Computed values

We ran HSE06 hybrid DFT on chalcopyrite cadmium silicon diarsenide (I-42d) (+1% (100) biaxial strain) and found that its volume per atom is 24.2 Å³/atom.
We ran DFT-LDA on Mg<sub>3</sub>NSb (Pm-3m) and found that its volume per atom is 15.8 Å³/atom.